Calculated properties

Task: estimate the scalar-relativistic r2SCAN result for an isolated pair of neutral O and Pt atoms (lowest electronic state found, the interaction energy over the bare nuclei's repulsion) (remark: not checked against measurements).
Answer: screening function (0.5 Å apart) 0.0521, screening function (0.6 Å apart) 0.0339 and screening function (0.7 Å apart) 0.0218

Q: What does scalar-relativistic r2SCAN give for a neutral K atom interacting with a neutral Ge atom in vacuum (lowest electronic state found, the interaction energy over the bare nuclei's repulsion) (remark: not checked against measurements)?
A: The screening function (0.5 Å apart) is 0.0660, the screening function (0.6 Å apart) is 0.0428, the screening function (0.7 Å apart) is 0.0296, the screening function (0.8 Å apart) is 0.0215, the screening function (0.9 Å apart) is 0.0160 and the screening function (1 Å apart) is 0.0119.

Task: estimate the scalar-relativistic r2SCAN result for a neutral La atom interacting with a neutral Tl atom in vacuum (lowest electronic state found, the interaction energy over the bare nuclei's repulsion) (remark: not checked against measurements).
Answer: screening function (0.4 Å apart) 0.0572, screening function (0.45 Å apart) 0.0452, screening function (0.5 Å apart) 0.0364, screening function (0.6 Å apart) 0.0241, screening function (0.7 Å apart) 0.0163 and screening function (0.8 Å apart) 0.0113

Task: estimate the scalar-relativistic r2SCAN result for a neutral Ba atom interacting with a neutral Tl atom in vacuum (lowest electronic state found, the interaction energy over the bare nuclei's repulsion) (remark: not checked against measurements).
Answer: screening function (0.9 Å apart) 0.00823, screening function (1 Å apart) 0.00580 and screening function (1.1 Å apart) 0.00412

Q: What does scalar-relativistic r2SCAN give for a neutral Cl atom interacting with a neutral I atom in vacuum (lowest electronic state found, the interaction energy over the bare nuclei's repulsion) (remark: not checked against measurements)?
A: The screening function (1.2 Å apart) is 0.00697, the screening function (1.3 Å apart) is 0.00497, the screening function (1.4 Å apart) is 0.00343, the screening function (1.5 Å apart) is 0.00227, the screening function (1.6 Å apart) is 0.00142 and the screening function (1.8 Å apart) is 0.000355.

Q: What does scalar-relativistic r2SCAN give for an isolated pair of neutral H and Pt atoms (lowest electronic state found, the interaction energy over the bare nuclei's repulsion) (remark: not checked against measurements)?
A: The screening function (0.07 Å apart) is 0.526, the screening function (0.1 Å apart) is 0.427, the screening function (0.125 Å apart) is 0.365, the screening function (0.15 Å apart) is 0.312, the screening function (0.2 Å apart) is 0.231 and the screening function (0.25 Å apart) is 0.176.

Q: What does scalar-relativistic r2SCAN give for a neutral Pd atom interacting with a neutral I atom in vacuum (lowest electronic state found, the interaction energy over the bare nuclei's repulsion) (remark: not checked against measurements)?
A: The screening function (0.8 Å apart) is 0.0154, the screening function (0.9 Å apart) is 0.0110, the screening function (1 Å apart) is 0.00783, the screening function (1.1 Å apart) is 0.00547, the screening function (1.2 Å apart) is 0.00378 and the screening function (1.3 Å apart) is 0.00261.

Q: What does scalar-relativistic r2SCAN give for a neutral Kr atom interacting with a neutral Nb atom in vacuum (lowest electronic state found, the interaction energy over the bare nuclei's repulsion) (remark: not checked against measurements)?
A: The screening function (0.3 Å apart) is 0.131, the screening function (0.35 Å apart) is 0.102, the screening function (0.4 Å apart) is 0.0813, the screening function (0.45 Å apart) is 0.0668, the screening function (0.5 Å apart) is 0.0534 and the screening function (0.6 Å apart) is 0.0345.

Task: estimate the scalar-relativistic r2SCAN result for an isolated pair of neutral Se and Au atoms (lowest electronic state found, the interaction energy over the bare nuclei's repulsion) (remark: not checked against measurements).
Answer: screening function (0.35 Å apart) 0.0833, screening function (0.4 Å apart) 0.0655, screening function (0.45 Å apart) 0.0520, screening function (0.5 Å apart) 0.0412, screening function (0.6 Å apart) 0.0260 and screening function (0.7 Å apart) 0.0173

Task: estimate the scalar-relativistic r2SCAN result for a neutral Mn atom interacting with a neutral Os atom in vacuum (lowest electronic state found, the interaction energy over the bare nuclei's repulsion) (remark: not checked against measurements; lacks spin-orbit coupling, which matters here).
Answer: screening function (1 Å apart) 0.00478, screening function (1.1 Å apart) 0.00307, screening function (1.2 Å apart) 0.00190, screening function (1.3 Å apart) 0.00113, screening function (1.4 Å apart) 0.000633 and screening function (1.5 Å apart) 0.000319

Task: estimate the scalar-relativistic r2SCAN result for an isolated pair of neutral Y and Te atoms (lowest electronic state found, the interaction energy over the bare nuclei's repulsion) (remark: not checked against measurements).
Answer: screening function (1.4 Å apart) 0.00264, screening function (1.5 Å apart) 0.00196, screening function (1.6 Å apart) 0.00142, screening function (1.8 Å apart) 0.000646, screening function (2 Å apart) 0.000150 and screening function (2.2 Å apart) -0.000142

Q: What does scalar-relativistic r2SCAN give for a neutral S atom interacting with a neutral Zr atom in vacuum (lowest electronic state found, the interaction energy over the bare nuclei's repulsion) (remark: not checked against measurements; r2SCAN's free Zr atom has a configuration that isn't the lowest in CCSD(T))?
A: The screening function (0.9 Å apart) is 0.0177, the screening function (1 Å apart) is 0.0126, the screening function (1.1 Å apart) is 0.00887, the screening function (1.2 Å apart) is 0.00618, the screening function (1.3 Å apart) is 0.00425 and the screening function (1.4 Å apart) is 0.00277.

Task: estimate the scalar-relativistic r2SCAN result for a neutral As atom interacting with a neutral Tc atom in vacuum (lowest electronic state found, the interaction energy over the bare nuclei's repulsion) (remark: not checked against measurements).
Answer: screening function (0.3 Å apart) 0.131, screening function (0.35 Å apart) 0.102, screening function (0.4 Å apart) 0.0811, screening function (0.45 Å apart) 0.0660, screening function (0.5 Å apart) 0.0532 and screening function (0.6 Å apart) 0.0336

Task: estimate the scalar-relativistic r2SCAN result for a neutral Nb atom interacting with a neutral Pt atom in vacuum (lowest electronic state found, the interaction energy over the bare nuclei's repulsion) (remark: not checked against measurements).
Answer: screening function (0.8 Å apart) 0.0117, screening function (0.9 Å apart) 0.00781 and screening function (1 Å apart) 0.00523

Q: What does scalar-relativistic r2SCAN give for an isolated pair of neutral Zr and Sn atoms (lowest electronic state found, the interaction energy over the bare nuclei's repulsion) (remark: not checked against measurements)?
A: The screening function (0.7 Å apart) is 0.0241, the screening function (0.8 Å apart) is 0.0164, the screening function (0.9 Å apart) is 0.0114 and the screening function (1 Å apart) is 0.00814.

Q: What does scalar-relativistic r2SCAN give for a neutral Ag atom interacting with a neutral Cs atom in vacuum (lowest electronic state found, the interaction energy over the bare nuclei's repulsion) (remark: not checked against measurements)?
A: The screening function (1.4 Å apart) is 0.00189, the screening function (1.5 Å apart) is 0.00134, the screening function (1.6 Å apart) is 0.000946, the screening function (1.8 Å apart) is 0.000458, the screening function (2 Å apart) is 0.000200 and the screening function (2.2 Å apart) is 5.9e-05.